DFT results

Task: estimate the LDA on r2SCAN+rVV10 geometries result for a slab model of the orthorhombic Pca21 Hf0.5Zr0.5O2 (001) surface (free-standing, 12 cation layers) (c-axis polarization, alternating hafnium and zirconium planes, uptake of 1 OH⁻ per 26 Å² on the positive face and as many H⁺ on the negative face) (remark: not checked against measurements).
Answer: γ_surf (mean of both faces, relative to the crystal and free H2O at 0 K) 1.3 J m-2, formation energy relative to monoclinic P21/c bulk and gas-phase H2O at 0 K 223.2 meV per cation and bulk energy of the parent phase with respect to monoclinic P21/c bulk 43.9 meV per cation

Task: estimate the LDA on r2SCAN+rVV10 geometries result for a slab model of the orthorhombic Pca21 ZrO2 (100) surface (free-standing, 6 cation layers) (polar axis along c, 1 NH3 adsorbed on each surface per 26 Å² cell) (remark: not checked against measurements).
Answer: γ_surf (mean of both faces, relative to the crystal and free NH3 at 0 K) 0.7 J m-2, formation energy relative to monoclinic P21/c bulk and gas-phase NH3 at 0 K 219.8 meV per cation, bulk energy of the parent phase with respect to monoclinic P21/c bulk 40.1 meV per cation and ΔE_ads per NH3 vs. the bare slab (exothermic if negative) -1.712 eV